Compound	Space group	System	Functional	Remark	Result
ZrSi2	Cmcm	carbon interstitial migration, along [010], the slowest diffusion direction	r²SCAN + harmonic transition-state theory	not checked against measurements; the barrier within one plane is at rougher settings; the barrier for three-dimensional diffusion is at rougher settings; one hop wasn't confirmed by a DFT saddle, so a barrier may be higher; most of the impurity would be trapped at vacancies, so a measured diffusivity would be lower	log10 of the diffusion coefficient in m²/s at 100 °C -27.0; log10 of the diffusion coefficient in m²/s at 400 °C -17.5; log10 of the diffusion coefficient in m²/s at 800 °C -13.1; diffusion activation energy Q (from the slope of the Arrhenius plot at 400 °C) 1.58 eV; base-10 logarithm of the Arrhenius prefactor for diffusion in m²/s at 400 °C -5.7
a Si vacancy with added H near the interface of HfO2 on Si(001)	-	3.1 Å into the Si from interface 1, the upper (001) face of Si against HfO2	r2SCAN	one site in one model; a metastable level in HSE06; the same calculation in HSE06 missed its lab check	(0/-1) charge transition level above the Si VBM 0.54 eV
cubic Y2O3	-	zirconium–silicon complex (Zr(Y)–Si(Y)), C1-symmetric defect with net charge -1	HSE06 at r²SCAN's lattice	-	mean Si–O distance (defect Si to 2 O neighbours) 1.712 Å
Ca-Hf co-doped wurtzite AlN with 16.7% Ca and 16.7% Hf on the cation sites	-	(0001)-oriented film at +1% epitaxial strain, biaxial, one Al32Ca8Hf8N48 special quasirandom structure, uniform switching through the hexagonal layered (h-BN-type) phase	PBEsol	the same calculation in r2SCAN+rVV10 missed its lab check; real films switch at far lower fields	intrinsic coercive field from the maximum slope of the switching path, forward 21.0 MV/cm; intrinsic coercive field from the maximum slope of the switching path, backward 21.1 MV/cm
clean (10-10) facet of AlN	-	ordered monolayer of the thiol C10H5F17S (R-SH → RS* + H*, R = 1H,1H,2H,2H-perfluorodecyl, H* on a surface anion), molecular coverage 2.16 nm⁻², 1 per periodic cell	optB88-vdW on rev-vdW-DF2 geometries	not checked against measurements	energy change per molecule on reaction of the gas with the uncoated surface (negative if energy is released) -4.31 eV
uncovered Cu(111) surface	-	reaction SiH3(NiPr2) → SiH3* + NiPr2* (dissociative adsorption), 0.88 nm² surface cell	r²SCAN+rVV10	-	transition-state interatomic distance of the Si–N bond broken in the reaction 2.82 Å; νi(TS), lower bound 161 1/cm
the reaction RuO(cymene)* → Ru(cymene)* + O* on Ru(10-15) precovered with 8.9 O per nm²	-	1.69 nm² cell, cymene: p-cymene	harmonic transition-state theory on r²SCAN+rVV10//rev-vdW-DF2	the same calculation in rev-vdW-DF2 missed its lab check on clean surfaces' barriers; the layer rearranges into a lower form than its reference; the layer has a lower arrangement that the search missed; the search may have missed a lower arrangement of the layer	log10 of the reverse rate coefficient in s⁻¹ per surface site at 300 °C, for unit coverages of the reacting species 1.5
NiSi2	Fm-3m	hydrogen interstitial migration, at the top of the highest barrier on the 3D diffusion pathway, 2 Si and 2 Ni neighboring H	r2SCAN	-	net Bader charge of hydrogen -0.63 e; Bader atomic volume of hydrogen 4.8 Å³
amorphous ternary oxide containing indium and zinc in a mole ratio of 1 to 3	-	O atom (bonded to 4 Zn; 2.95 Å from the defect) at an O vacancy holding one H (charge +1; as H on metal; the missing O was bonded to 1 In and 3 Zn; nearest metals Zn at 1.7 Å, Zn at 2.2 Å, In at 2.2 Å, Zn at 2.5 Å and Zn at 3.2 Å)	LAK on r²SCAN geometries	such values missed their lab check; a learned potential made the glass	nuclear quadrupole coupling constant C_Q of ¹⁷O 1.25 MHz
Si diffusion along the coincidence interface of W(001) with TiN(001)	-	8:9 heterointerface supercell, azimuthal angle 45°, misfit strain of -0.2% and -0.2% accommodated in TiN	PBEsol	the same calculation in r2SCAN missed its lab check; an idealized interface	substitutional silicon energy relative to the most stable silicon state there 0.29 eV; energy difference between the substitutional Si–vacancy pair on W sites and the most stable state of Si there 1.12 eV; relative stability of the Si interstitial/interstitialcy (energy above the lowest-energy Si state there) 0.00 eV
bare (110) face of InP	-	Si atom (in H2ISi; bonded to 2 H and I, and to P of the surface) of reacted SiH2I2 (split into H2ISi (on In and P) and I (on In)), θ = 0.68 nm⁻²	r²SCAN ΔSCF on r²SCAN+rVV10 geometries	its lab check passed, but had no case like this; other products may be lower	BE(Si 2p3/2) relative to E_vac of the surface prior to adsorption (single-line experimental calibration) 106.25 eV
atomic H adsorbed on Mo(110) precovered with 1.7 acac per nm²	-	1.75 nm² cell, acac: acetylacetonate	optB88-vdW//rev-vdW-DF2	the same calculation in rev-vdW-DF2 missed its lab check on clean surfaces; the search may have missed a lower arrangement of the layer	formation energy w.r.t. H2 gas -0.74 eV
outward diffusion of B at the Si-terminated C49-TiSi2(021) surface	-	axes a < c < b, 1.2 B atoms/nm², from its most stable site 2.37 to 4.73 Å deep to that up to 2.37 Å deep	rev-vdW-DF2 + harmonic transition-state theory	not checked against measurements; the real surface would probably be partly covered by its own adatoms; a host atom moved far off its site; the saddle leads to a state with a displaced host atom	decimal logarithm of the rate constant k in reciprocal seconds at 200 °C 0.1; decimal logarithm of the rate constant k in reciprocal seconds at 300 °C 2.3; decimal logarithm of the rate constant k in reciprocal seconds at 400 °C 3.9
polar orthorhombic (Pca21) HfO2 with Ba on 6.25% of the cation sites and Nb on 12.5% of the cation sites	-	zero external stress, single Hf26Nb4Ba2O64 SQS cell, concerted ferroelectric switching via tetragonal geometry	HSE06 on r²SCAN+rVV10 geometries	-	theoretical band-gap energy (at the transition state) 4.2 eV
zinc-blende BN	-	titanium incorporated on the boron sublattice, charge -1, spin 1, about Td symmetry, nucleus: Ti with 4 N at 1.89 Å, part of the defect and with the most spin	HSE06	not checked against measurements	CQ(⁴⁷Ti) 0.00 MHz
InGaZnO4	P2/m	Re on Ga's site, Ga and Zn ordered in rows, charge +2, spin 1, about Cs symmetry, nucleus: In with 6 O at 2.15 to 2.31 Å, 3.69 Å from the atom with the most spin	PBEsol on HSE06 geometries	the isotropic part lacks core polarization	¹¹⁵In isotropic hyperfine constant 49.3 MHz; ¹¹⁵In anisotropic HF coupling A_aniso (A∥ = A_iso + 2A_aniso) 2.39 MHz
amorphous ternary oxide containing indium and zinc in a mole ratio of 2 to 1	-	O atom (bonded to 4 In; 3.61 Å from the defect) at an O vacancy holding one H (charge +1; as H on metal; the missing O was bonded to 3 In and 1 Zn; nearest metals In at 2.3 Å, In at 2.4 Å, In at 2.4 Å, Zn at 2.7 Å and In at 2.9 Å)	r2SCAN	not checked against measurements; a learned potential made the glass; the structure isn't a minimum in HSE06; includes a lasting rearrangement of the glass; without the cell's charged background, about 0.2 eV higher per unit of positive charge; with the core hole its sign may differ	initial-state O 1s core-level shift (CLS) from the mean O binding energy in the defect-free film -0.03 eV; O 1s binding energy shift in the initial-state approximation, relative to the same atom without the defect 0.14 eV
transition state for the gas-phase protolysis reaction WOCl4 + CH3CH2OH → WO(CH3CH2O)Cl3 + HCl	-	singlet reaction channel	ωB97X-D3(BJ)	-	unsigned imaginary frequency νi 873 1/cm; q_Hirshfeld (first reactant fragment) -0.13 e
bare (010) surface of β-Ga2O3	-	reaction Ga(dmae)* + Hdmae(g) → Ga(dmae)2* + H* (on O) (dmae = 2-dimethylaminoethoxide) at a top Ga atom (originally bonded to 3 O), 1.37 nm² surface cell	rev-vdW-DF2//r²SCAN+rVV10	not checked against measurements; the surface is metastable, as it has a lower form	reaction energy of ligand uptake -2.62 eV
reaction CHCCCHO* + O* → CHCCCO* + OH* on the Ir(100) surface	-	-	RPBE//rev-vdW-DF2	not checked against measurements	ΔrE for separately adsorbed species -0.48 eV
amorphous In-Ga-Zn oxide (In:Ga:Zn = 1:3:6)	-	O atom (bonded to 2 Ga and 1 Zn at 1.84 to 1.96 Å), defect-free, quenched sample 6	r2SCAN	such values missed their lab check; a learned potential made the glass	nuclear quadrupole coupling constant C_Q of ¹⁷O 5.35 MHz; EFG asymmetry parameter η 0.74
baddeleyite-type HfO2	-	yttrium–fluorine complex (Y(Hf)–F(O)), minimum-energy configuration at every charge state	r2SCAN	one charge would lose its carrier to a band; not checked against measurements	(0/-) CTL above the VBM 4.79 eV; pressure dependence of the (0/-1) level above EV, d(ET − EV)/dP 19 meV/GPa; pressure dependence of the (0/-1) level depth below EC, d(EC − ET)/dP -14 meV/GPa
amorphous In-Ga-Zn-O (In:Ga:Zn = 2:1:1)	-	O atom (of those within 4 Å) whose 1s level changes most at an O vacancy holding one H (charge +1)	HSE06 ΔSCF on r²SCAN geometries	not checked against measurements; a learned potential made the glass; without the cell's charged background, about 0.2 eV higher per unit of positive charge; some sites include a lasting rearrangement of the glass	O 1s XPS binding-energy shift from the element's mean in the defect-free film (24-site average) 0.26 eV; O 1s binding energy minus its mean over O atoms in the defect-free film, lowest of 24 sites -0.56 eV; O 1s core-level binding energy shift relative to the O average in the defect-free film (maximum over 24 sites) 0.88 eV; average O 1s BE shift for the 5 sites with 3 In and 1 Ga nearest neighbors (vs. the O mean in the defect-free film) 0.50 eV
EtSH adsorbed on α-cristobalite SiO2(101) with 4.9 Cl per nm²	-	coverage 0.61 per nm², intact	RPBE-D3//r²SCAN+rVV10	not checked against measurements	E_slab+ads − E_slab − E_ads,free -0.28 eV